tetragonal Cu2CaP2 (I4/mmm, No. 139) was studied in DFT-PBEsol, where its density of states N(E) averaged over approximately E_F ± 0.4 eV equals 0.301 states/eV per atom.
Within rev-vdW-DF2, the (10-10) surface plane of hexagonal Rh3La2Ge (P6_3/mmc, No. 194) (4.9-Å-thick slab) is found to have a density of states N(E) averaged over approximately E_F ± 0.2 eV of 1.038 states/eV per atom.
Pb substituting for Sn (next to 1 Ge and 3 Sn) in Sn5Ge2Si5 (Pm) (1 in 10) was studied in DFT-PBEsol, where its substitution energy equals 0.61 eV.
Sr2YScAg2S2Se4 (C2/m) was studied in DFT-PBEsol, where its computed band gap E_g equals 1.05 eV.
monoclinic Zr2La2GeO9 (C2/m, No. 12) was studied in DFT-HSE06, where its computed largest eigenvalue gap in the neighborhood of the Fermi level equals 5.463 eV and its computed occupied-unoccupied gap equals 5.463 eV.
Neutral Va_N (site 3 of 6) in trigonal Ga2In3ScN6 (P3m1, No. 156) (36-atom cell, μ_i = μ_i(pure element)) was studied in DFT-r2SCAN, where its E_f equals 2.04 eV.
A two-dimensional crystal of ordered In0.75Ga0.25Se0.75S0.25 was studied in r²SCAN+D3(BJ)-ATM, where its electron affinity χ equals 4.30 eV.
Within DFT-HSE06, orthorhombic ScTeSe (Cmcm, No. 63) is found to have an enthalpy of formation of -1.42 eV atom⁻¹.
The (001) surface plane of orthorhombic Cu6Au5Mn (Immm, No. 71) (5.9-Å-thick slab) was studied in PBEsol+DMFT, where its largest long-lived d-shell local moment in the paramagnetic state equals 3.719 Bohr magnetons and its highest instantaneous on-site magnetic moment of the d electrons equals 3.813 Bohr magnetons.
Neutral As_P (site 5 of 6) in monoclinic ordered NbAs0.25P0.75 (Cm, No. 8) (supercell of 32 atoms) was studied in OFR2, where its density of states N(E) averaged over approximately E_F ± 0.4 eV equals 0.279 states/eV per atom.
The (101) surface plane of tetragonal RhIr2 (P4/mmm, No. 123) (10.5-Å-thick slab) was studied in r²SCAN+SOC, where its vacuum work function equals 4.85 eV.
Neutral H_i in tetragonal SnPb2SrTe4 (P4/mmm, No. 123) (32-atom cell, μ_i = μ_i(pure element)) was studied in DFT (LDA) (remark: doubtful: it includes the strain energy of another functional's geometry), where its E_f equals 0.74 eV.
Within DFT-r2SCAN, the (010) surface plane of orthorhombic AlGa2Mn3 (Cmmm, No. 65) (11.4-Å-thick slab) is found to have a total magnetic moment per atom of 1.58 μB/atom.
orthorhombic AlGaInP3 (Cmc2_1, No. 36) was studied in DFT-PBEsol, where its lowest optical phonon frequency at Γ (imaginary shown as negative) equals 52.59 cm^-1.
Within DFT-HSE06, Si_Bi in cubic BiAuPd2 (Fm-3m, No. 225) (site fraction 1/8) (remark: doubtful) is found to have a substitution energy of -0.19 eV.
Within DFT-HSE06, Hf_Ca (6-fold site) in orthorhombic ZnCa3 (Cmcm, No. 63) (site fraction 1/18) (remark: doubtful) is found to have a substitution energy of 1.65 eV.
Within DFT-r2SCAN, the (111) surface plane of cubic RuSr2H6 (Fm-3m, No. 225) (13.0-Å-thick slab) is found to have an E_surf of 0.54 J m-2.
Within DFT-PBEsol, C_N (next to 1 Ge and 3 Si) in orthorhombic ZrGe2Si3N8 (Imm2, No. 44) (site fraction 1/16) is found to have a substitution energy of 3.42 eV.
Within r²SCAN+D3(BJ)-ATM, Ir2Pt6GeSi7 (Pm) is found to have a density of states N(E) averaged over approximately E_F ± 0.4 eV of 0.199 states/eV per atom.
Within MACE-MPA-0 (machine-learned potential), tetragonal SnNbZr (I4/mmm, No. 139) (remark: without LO-TO splitting) is found to have a highest-frequency Γ mode without LO–TO splitting of 211 cm^-1.
Within EAM (force field), hexagonal Al3CoTa2 (P6_3/mmc, No. 194) (remark: doubtful: it relaxed to a cell whose proportions differ from the given one's by over 8%) is found to have a VRH shear modulus G of 33.89 GPa, a Hill Young's modulus E_H of 93.34 GPa, a c11 of 169.0 GPa, a c12 of 99.28 GPa, a c13 of 101.7 GPa and a c33 of 199.2 GPa.
Within DFT-r2SCAN, the (111) surface plane of cubic Tl3Eu (Pm-3m, No. 221) (8.2-Å-thick slab) is found to have a vacuum work function of 3.34 eV.
The (100) surface plane of tetragonal RhCaSiN (P4/nmm, No. 129) (3.9-Å-thick slab) was studied in rVV10 (remark: doubtful: it includes the strain energy of another functional's geometry), where its E_surf equals 1.38 J m-2.
Sb substituting for Te (site 4 of 4) in MgCd2SeTe2 (P3m1) (1 in 12) was studied in DFT (LDA), where its computed occupied-unoccupied gap equals 0.000 eV.
The (100) surface plane of orthorhombic AgRbH2Br4 (I222, No. 23) (9.2-Å-thick slab) was studied in DFT-HSE06, where its slab thickness between the outermost nuclei equals 9.240 angstrom and its minimum interatomic distance equals 1.497 angstrom.
ZrNbFe4 (F-43m) was studied in PBEsol+DMFT, where its largest long-lived d-shell local moment in the paramagnetic state equals 0.668 Bohr magnetons, its highest instantaneous on-site magnetic moment of the d electrons equals 1.927 Bohr magnetons and its quasiparticle mass enhancement equals 1.808.
Zn_Cu (5-fold site) in tetragonal Sn4InCu3Sr2 (P-4m2, No. 115) (site fraction 1/12) was studied in DFT-PBEsol, where its substitution energy equals 0.03 eV.
Neutral Y_i in trigonal Y2CaTe3 (P-3m1, No. 164) (24-atom cell, μ_i = μ_i(pure element)) was studied in MS0 (remark: doubtful: it includes the strain energy of another functional's geometry), where its E_f equals 4.67 eV.
Within N12, the (10-10) surface plane of hexagonal Bi2In6Ni (P-62m, No. 189) (6.9-Å-thick slab) (remark: doubtful: it includes the strain energy of another functional's geometry) is found to have an E_surf of 0.34 J m-2.
A neutral N-on-C antisite in Al4CN2O (I-42m) (40-atom cell, from the pure elements) was studied in r²SCAN+D4, where its E_f equals -1.45 eV.
Within DFT-HSE06, the (110) surface plane of orthorhombic ZnSc2N (Cmcm, No. 63) (9.3-Å-thick slab) (remark: doubtful: it includes the strain energy of another functional's geometry) is found to have an E_surf of 1.78 J m-2.
Within SevenNet-l3i5 (machine-learned potential), the (100) surface plane of orthorhombic RhGeO4 (Cmmm, No. 65) (12.6-Å-thick slab) is found to have an E_surf of 0.60 J m-2.